First-principles data

r2SCAN+rVV10 predicts that SrPd2As2 [I4/mmm] has a ΔEf of -0.8 eV/atom.